First-principles data

Compound & Case & Functional & Δω$_{harm}$ (¹¹B→¹⁰B at defect B) [1/cm] \\
\hline
hexagonal gallium nitride & Ca on the Ga site neighboring B on the Ga site (Ca$_{Ga}$–B$_{Ga}$), charge 0, Cs symmetry, local vibrational mode: the 3rd highest of 9, mostly of atoms other than the defect's B & r2SCAN & 2.5 \\